DFT results

[GGA-PBEsol] tetragonal Ti4NiCo [P4/mmm, no. 123]: magnetic moment per atom = 0.06 μB per atom
[r²SCAN] monoclinic Eu2NiCuAl4 [Pm, no. 6]: magnetic moment per atom = 1.79 μB per atom
[GGA-PBEsol] monoclinic BaFeN3(010) slab [C2/m, no. 12], 6.6 Å slab (remark: doubtful): magnetic moment per atom = 0.06 μB per atom
[PBEsol+SOC] ZrV2B2 [I4/mmm], (100) surface, 5.1 Å film: magnetic moment per atom = 0.24 μB per atom